First-principles data

[r²SCAN+rVV10] lanthanum and hydrogen co-doped monoclinic Hf0.5Zr0.5O2 (P21/c) with cation-site and anion-site dopant fractions of 3.12% and 1.56% respectively, cell and ions relaxed to zero stress, single Zr16Hf15LaO63H SQS cell (remark: not checked against measurements): Hill bulk modulus = 173 GPa, Hill shear modulus = 93 GPa
[DFT-r2SCAN] polar orthorhombic (Pca21) Hf0.75Zr0.25O2 with Sc on 12.5% of the cation sites and compensating vacancies on 3.12% of the O sites, stress-free, one quasi-random Hf21Zr7Sc4O62 cell (remark: not checked against measurements): Hill bulk modulus = 207 GPa, Hill shear modulus = 91 GPa
[DFT-r2SCAN] ZrO2:Pr (Pca2₁, 12.5% cation-site substitution, 3.12% of O sites vacant for charge balance), cell and ions relaxed to zero stress, single Zr28Pr4O62 SQS cell (remark: not checked against measurements; the polar phase is strongly distorted): Hill bulk modulus = 186 GPa, Hill shear modulus = 81 GPa
[DFT-PBEsol] Y,Si-codoped polar orthorhombic (Pca2_1) ZrO2 with Y on 12.5% and Si on 6.25% of the cation sites and compensating vacancies on 3.12% of the O sites, cell and ions relaxed to zero stress, single Zr26Y4Si2O62 SQS cell (remark: not checked against measurements): Hill bulk modulus = 184 GPa, Hill shear modulus = 76 GPa